First-principles data

Formula & Space group & Functional & Remark & Heat of formation [eV atom⁻¹] \\
\hline
NpSe$_{2}$ & P4/nmm & mBEEF & doubtful: it includes the strain energy of another functional's geometry & -0.8 \\
Mg$_{2}$AlBiO$_{6}$ & R3 & r2SCAN+rVV10 & doubtful: it includes the strain energy of another functional's geometry & -2.4 \\